First-principles data

With r2SCAN+SOC, we obtain for a (110) slab of tetragonal Ti$_{5}$Ru$_{3}$ in P4/mmm, No. 123 (10.8 Å film) a D(E) averaged from about 0.2 eV below to about 0.2 eV above E$_{F}$ of 0.678 states/eV per atom.

Calculations on a (110) slab of tetragonal NbNi in P4/mmm, No. 123 (13.4 Å film) with DFT-r2SCAN yield a D(E) averaged from about 0.2 eV below to about 0.2 eV above E$_{F}$ of 0.960 states/eV per atom.